First-principles data

Σ25 (534)[11-2] symmetric tilt grain boundary in diamond-cubic Si by GGA-PBEsol (remark: from thin grains and few k-points, so it can be tenths of an eV off) → energy of the highest occupied state relative to the bulk valence-band top 0.00 eV, lowest unoccupied state energy referenced to the bulk conduction-band minimum 0.21 eV
Σ25 (430)[001] symmetric tilt grain boundary in rock-salt MgO by GGA-PBEsol (remark: from thin grains and few k-points, so it can be tenths of an eV off; the two grains' band edges are offset, which narrows the gap; may depend on the cell's size) → energy of the highest occupied state relative to the bulk valence-band top 0.67 eV, lowest unoccupied state energy referenced to the bulk conduction-band minimum -0.45 eV
the Σ25 (430)[001] symmetric tilt grain boundary in diamond-cubic C by r²SCAN (remark: from thin grains and few k-points, so it can be tenths of an eV off) → energy of the highest occupied state relative to the bulk valence-band top 0.05 eV, lowest unoccupied state energy referenced to the bulk conduction-band minimum -0.99 eV